Computed values

Calculations on Li2H6SO3 (Amm2) with r²SCAN yield a conduction-band effective mass of 0.45 m0.

Calculations on W2ZnSi3 (No. 99) with PET-OMat-S (machine-learned potential) yield an elastic stiffness c44 of 135.2 GPa and a ν (Hill average) of 0.273.

With LDA, we obtain for ReRh2 (Immm) a N(E) within ~0.2 eV of EF of 0.912 states/eV per atom and an average vF of 4.465 10⁵ m/s.

With r2SCAN+D3(BJ)-ATM, we obtain for CdHgZn2Se4 (R3m) a volume per atom of 25.5 Å^3/atom.

With PBEsol, we obtain for ZrNbP2 (No. 160) a bulk resistivity at room temperature of 38.2 μΩ·cm.

Calculations on K2ThGeSeS3 (No. 6) with r²SCAN (remark: without LO-TO splitting) yield a highest-frequency Γ mode without LO–TO splitting of 286 1/cm.

With HSE06, we obtain for MoSi2-type Au2Al ((110)-plane biaxial strain: +3%) a N(E) within ~0.2 eV of EF of 0.196 states/eV per atom, an average vF of 13.43 10⁵ m/s and an avg. in-plane stress (+ = tension) of 3.432 GPa.

With PET-MAD-S 1.6 (machine-learned potential), we obtain for MgHgTe2 (No. 31) (remark: without LO-TO splitting) a highest-frequency Γ mode without LO–TO splitting of 265 1/cm.

Calculations on ZrTi2Se6 (No. 164) with HSE06+D3(BJ) yield a B0 of 44 GPa.

With HISS, we obtain for InGa2BP4 (No. 160) ((0001)-plane biaxial strain: +0.5%) a calculated band gap of 1.24 eV.

With MACE-MPA-0 (machine-learned potential), we obtain for BiSb3S4O4 (Amm2) a formation energy per atom of -0.83 eV/atom.

Calculations on Cu8SnSi (No. 83) with r2SCAN+SOC (remark: doubtful) yield a N(E) within ~0.4 eV of EF of 0.244 states/eV per atom.

Calculations on ScWN3 (No. 161) with SCAN yield a calculated band gap of 1.81 eV.

Calculations on Ti2AlN (No. 194) with HSE06 yield a volume per atom of 12.9 Å^3/atom.

With HSE06+BSE, we obtain for PbZrP2O8 (P-3m1) (on the lattice of BaZrP2O8) a binding energy of the lowest Q = 0 exciton of 0.987 eV, an energy of the lowest optically active exciton of 4.541 eV and an index of refraction at 589 nm (excitons included) of 1.957.

With r²SCAN, we obtain for GeCu3 (No. 194) a bulk resistivity at room temperature of 7.6 μΩ·cm.